Simulation summary

We ran optB86b-vdW on an antiparallel bilayer of CdI2-type ZnCl2 on HfS2 sliding from AbC AcB to AbC BaC stacking (anion positions in capital letters, lowest plane first, strained to remove the lattice mismatch) (remark: not checked against measurements) and found that its lattice constant a is 3.585 Å, its change in the electrostatic potential rise from the vacuum below to the vacuum above is -38.8 mV, its switchable 2D polarization (half the absolute change in out-of-plane dipole moment per unit area) is 0.172 pC/m and its maximum interlayer shear stress for sliding out of AbC AcB stacking is 302 MPa.

We ran G0W0@ωB97X-D3(BJ)//ωB97X-D3(BJ) on gaseous NiI2 (name: nickel diiodide) (remark: not checked against measurements) and found that its binding energy of occupied level 13, counted from the highest, with levels of like energy grouped is 21.2 eV and its binding energy of occupied level 14, counted from the highest, with levels of like energy grouped is 21.4 eV.

We ran r2SCAN+rVV10 on the added Al atom (originally bonded to 5 F) carrying 1 tfac (the surface has 1 F fewer; tfac = trifluoroacetylacetonate) on α-AlF3(01-12) with one added AlF3 unit (1.92 nm² cell) (remark: a state may be metastable) and found that its q_Bader(Al) is 2.63 e, its total Bader charge of the ligands is -0.84 e, its displacement of the Al atom away from the surface is 0.74 Å, its shortest bond length between the Al atom and the surface is 1.78 Å and its remaining surface coordination of the Al atom, ligands excluded is 2.

When the SiH4* → SiH3* + H* reaction on CO-precovered (6.2 CO/nm²) RuSi(110) of CsCl type with Ru/Si termination (surface cell area 0.97 nm²) is calculated with rev-vdW-DF2 (remark: this method missed its lab check on clean surfaces' barriers; it may split as it lands), the activation barrier relative to the adsorbed reactant is 0.65 eV.

We ran HSE06 on r2SCAN geometries on c-SrTiO3:Zr (Pm-3m) with Zr_Ti on 12.5% of Ti sites, 2.1×10²¹ cm⁻³ (periodic dopants in the neutral charge state, lattice vectors of the r2SCAN-relaxed undoped host, spin-orbit effects omitted) (remark: this method missed its lab check; forms that distort the whole host were lower) and found that its theoretical E_g(doped) − E_g(undoped), taken between host-like band edges is 0.123 eV.

We ran PBEsol at r2SCAN's lattice on substitutional Be on the Ga site in CuAu-I ordered GaInAs2 (space group No. 115) (In and Ga on alternate (001) planes (real alloy largely random), charge state -1, D2d symmetry) and found that its mean Be–As distance over 4 neighbors of the defect Be atom in a 64-site cell with one k-point is 2.315 Å.

When a free-standing (101) film of 5 cation layers cut from tetragonal (P42/nmc) HfO2 (indexed on a 3.6 × 3.6 × 5.2 Å cell, with 1 × (3 O replaced by 2 N) on each face per 45 Å² cell) is calculated with LDA on r2SCAN+rVV10 geometries (remark: not checked against measurements; the bare film is only metastable; it may have no barrier to the lower form; only metastable), the total energy change from the clean film per replacement of 3 O by 2 N, with NH3 uptake and H2O release (exothermic if negative) is 5.117 eV.

We ran ωB97M-V/SMD//B3LYP-D4 on the first transition state in the aqueous cleavage of the Ge-O bond of Ge(GeH3)(OH)2-OGeH3 (a cluster model of germanium's native oxide) by OH⁻ (3 further explicit waters, etchant at 1 mol/L, associative path; at this point: Ge-O forms) and found that its WBI(Ge–O_leaving) is 0.69, its IAO partial charge of the central Ge is 1.32 e, its IAO charge q(O) of the leaving atom is -0.97 e and its Ge-O Wiberg bond order (forming bond) is 0.16.

When an interstitial C atom near the interface of a Si4O5N2 layer on Si(001) (0.7 Å into the Si from interface 2, bonded to 1 H + 3 Si at charge +2, bonded to 3 Si at charge -2) is calculated with HSE (remark: one site in one model; shallow levels aren't counted; the defect moves or rebonds away from this site), the stable charge state at the Si VBM is 2 e and the equilibrium charge state at E_F = E_C in Si is 0.00 e.

We ran RPBE on diffusion of the Rh self-interstitial along the coincidence interface of RhAl(110) with O-terminated α-quartz SiO2(0001) (matched at 10:6 surface cells, rotated by 0°, SiO2 strained by 0.9% and -1.1%) (remark: the same calculation in r2SCAN missed its lab check; an idealized interface; metastable, as the host can rebuild around the defect; not relaxed in its magnetic state) and found that its migration barrier E_m, [1-10] direction is 2.40 eV, its minimum migration barrier over directions, relative to the bulk value is 1.92 eV and its migration barrier in the easiest direction minus the bulk's, plus the segregation energy is -3.29 eV.

We ran RPBE on Ru at the Σ3 (112)[1-10] symmetric tilt grain boundary of bcc W (0.74 nm² per solute atom) (remark: the same calculation in r2SCAN missed its lab check) and found that its minimum segregation energy over all sites, relative to a substitutional site in bulk W (negative if bound) is -0.58 eV.

We ran rev-vdW-DF2 on r2SCAN+rVV10 geometries on the reaction Si-O + CH3OH → Si-OCH3 + H-O of one molecule with one Si-O bond in glassy HfSiO4 (breaking one 1.59 Å bond picked to give a low-energy product, where the target Si has 4 bonds to O and the outgoing O has 1 to Si and 1 to Hf, meeting at 103°) (remark: not checked against measurements; a learned potential made the glass; other bonds change too; the search is unsure in glasses with a metal) and found that its pre-reactive complex energy relative to the separated reactants (free molecule and empty glass) is 0.42 eV.

When gaseous Rh(O2CH) (name: (formato)rhodium) is calculated with binary-encounter-Bethe (BEB) theory on G0W0 levels//ωB97X-D3(BJ) (remark: not checked against measurements), the electron-impact total ionization cross section (TICS) at 10 eV is 0.183 Å², the electron-impact total ionization cross section (TICS) at 12 eV is 0.979 Å², the electron-impact total ionization cross section (TICS) at 15 eV is 2.54 Å², the electron-impact total ionization cross section (TICS) at 20 eV is 5.06 Å², the electron-impact total ionization cross section (TICS) at 30 eV is 8.49 Å² and the electron-impact total ionization cross section (TICS) at 50 eV is 11.4 Å².

When an O atom (bonded to 3 Ga; 2.76 Å from the defect) at an O vacancy holding one H (charge -1; as H on metal; the missing O was bonded to 3 Ga; nearest metals Ga at 1.7 Å, Ga at 1.9 Å, Ga at 2.1 Å, Ga at 3.1 Å and Ga at 3.3 Å) in non-crystalline Ga2O3 is calculated with r²SCAN (remark: not checked against measurements; a learned potential made the glass; metals trap two of the electrons; includes a lasting rearrangement of the glass; without the cell's charged background, about 0.2 eV higher per unit of positive charge; with the core hole its sign may differ), the initial-state ΔBE(O 1s) vs. the O mean in the defect-free film is 0.50 eV and the O 1s binding energy shift without final-state effects, relative to the same atom in the absence of the defect is -0.15 eV.

When gaseous MoI3 (name: molybdenum triiodide) is calculated with binary-encounter-Bethe (BEB) theory on G0W0 levels//ωB97X-D3(BJ) (remark: not checked against measurements), the ⟨σ_ion v⟩ for Maxwellian electrons at kT_e = 2 eV is 1.3e-15 m³/s, the ⟨σ_ion v⟩ for Maxwellian electrons at kT_e = 3 eV is 8.9e-15 m³/s, the ⟨σ_ion v⟩ for Maxwellian electrons at kT_e = 5 eV is 4.8e-14 m³/s and the ⟨σ_ion v⟩ for Maxwellian electrons at kT_e = 10 eV is 2e-13 m³/s.

When substitutional Tc on the Ti site in rutile TiO2 (space group No. 136) (charge -1, spin 1, about D2h symmetry, nucleus: Tc with 6 O at 2.00 to 2.05 Å, part of the defect and with the most spin) is calculated with PBEsol on HSE06 geometries (remark: transition-metal guests' couplings missed their lab check; the orbital term is left out, and may be large), the isotropic ⁹⁹Tc hyperfine coupling a is -240 MHz and the ⁹⁹Tc dipolar hyperfine constant b (A∥ = a + 2b) is 50.9 MHz.